Calculations on Au2CaF12 in C2 with r2SCAN+rVV10 yield a computed minimum direct band gap of 2.47 eV and a computed band gap with SOC of 2.47 eV.
Calculations on SnPu2Cl8 in C2/m with HSE06 hybrid DFT yield a computed band gap of 3.22 eV.